DFT results

Within r2SCAN meta-GGA, magnesium metaborate [P21] is found to have a net magnetic moment μ of 0.00 Bohr magnetons per atom.
Within r2SCAN meta-GGA, Sb4SeTe2 [R-3m] (temperature: 300, doping: 20) is found to have a two-signed Seebeck coefficient at 300 K of -37 uV/K.
Within r2SCAN+rVV10, stibnite Sb2S3 [Pnma] is found to have a static k value of 67.8. Experimentally, it has a static permittivity of 15 (in the basal plane).
Within strained cells' stresses (r2SCAN+rVV10), BeNH [P4/nmm] (temperature: 300, carriers: electrons, doping: 19) is found to have a P-wave modulus M as provided to AMSET of 120 GPa.